DFT results

r2SCAN meta-GGA gives the Ti5O2(001) surface [C2/c, no. 15] (film thickness 8.0 Å) an E_vac − EF of 3.02 eV.
WC gives the (100) surface of TaRhNiZn [I-4m2] (3.9 Å film) an E_vac − EF of 4.20 eV.
r2SCAN meta-GGA gives the ScGe(101) surface [I41/amd, no. 141] (film thickness 7.6 Å) an E_vac − EF of 2.79 eV.
HSE06 hybrid DFT gives the (11-20) surface of LaRuCo2 [R3m] (6.2 Å film) an E_vac − EF of 3.34 eV.
DFT (PBEsol) predicts that the (10-11) surface of Ir4Ni [R-3m] (7.0 Å film) has an E_vac − EF of 5.28 eV.
r2SCAN meta-GGA predicts that the Ba4Bi2O(100) surface [I4mm, no. 107] (film thickness 7.8 Å) has an E_vac − EF of 2.70 eV.
optB88-vdW predicts that the (110) surface of Hf4MoPd [P4/mmm] (7.0 Å film) has an E_vac − EF of 4.38 eV.
r2SCAN+rVV10 gives the Ir6Al2B(111) surface [Fm-3m, no. 225] (film thickness 9.1 Å) an E_vac − EF of 5.48 eV.
r2SCAN+SOC gives the TiRuSi(100) surface [Pnma, no. 62] (film thickness 12.1 Å) an E_vac − EF of 4.63 eV.
BLYP gives the Fe2Pt3(010) surface [Fdd2, no. 43] (film thickness 9.7 Å) (remark: doubtful: the cells may differ in a second way, such as a distortion that only some of them made, so their differences needn't come from the stated change) an E_vac − EF of 4.02 eV.
DFT (PBEsol) predicts that the (11-20) surface of Nb2CN [P63/mmc] (6.2 Å film) has an E_vac − EF of 3.77 eV.
WC gives the Zr2Pd2AlSb(110) surface [I-42d, no. 122] (film thickness 11.0 Å) an E_vac − EF of 3.90 eV.